Calculated properties

| Crystal | Symmetry | Theory | Result |
|---|---|---|---|
| C18H20N8NiO2 | P-1, triclinic | r2SCAN+rVV10 | nickel electric field gradient (Vzz) -6.32 ×10²¹ V/m²; EFG asymmetry parameter η at the Ni site 0.07; unsigned quadrupole coupling constant (QCC) of Ni 24.8 MHz; position of the highest-frequency peak in the nickel NQR spectrum 12.4 MHz; oxygen electric field gradient (Vzz) -16.5 ×10²¹ V/m²; EFG asymmetry parameter η at the O site 0.93 |
| La2 Nb1 O6 Rb1 | C2/m, monoclinic | r2SCAN meta-GGA | rubidium electric field gradient (Vzz) 6.06 ×10²¹ V/m²; EFG asymmetry parameter η at the Rb site 0.33; unsigned quadrupole coupling constant (QCC) of Rb 19.6 MHz; position of the highest-frequency peak in the rubidium NQR spectrum 9.96 MHz; niobium electric field gradient (Vzz) 9.12 ×10²¹ V/m²; EFG asymmetry parameter η at the Nb site 0.01 |
| As1 Cu3 F12 | Im-3m, cubic | r2SCAN meta-GGA | copper electric field gradient (Vzz) -10.5 ×10²¹ V/m²; EFG asymmetry parameter η at the Cu site 0.00; unsigned quadrupole coupling constant (QCC) of Cu 55.7 MHz; position of the highest-frequency peak in the copper NQR spectrum 27.9 MHz; arsenic electric field gradient (Vzz) 0.00 ×10²¹ V/m² |
| BaAgP | P-6m2 | r2SCAN+rVV10 | barium electric field gradient (Vzz) -6.84 ×10²¹ V/m²; EFG asymmetry parameter η at the Ba site 0.00; unsigned quadrupole coupling constant (QCC) of Ba 39.0 MHz; position of the highest-frequency peak in the barium NQR spectrum 19.5 MHz; silver electric field gradient (Vzz) 25.1 ×10²¹ V/m²; EFG asymmetry parameter η at the Ag site 0.00 |